Calculations on orthorhombic Ga2Se2SrTe2 (Cccm) with r²SCAN+rVV10 yield an elastic modulus c11 of 85.4 GPa, an elastic modulus c12 of 17.8 GPa, an elastic modulus c13 of 17.7 GPa, an elastic modulus c22 of 55.1 GPa, an elastic modulus c23 of 13.8 GPa and an elastic modulus c33 of 54.0 GPa.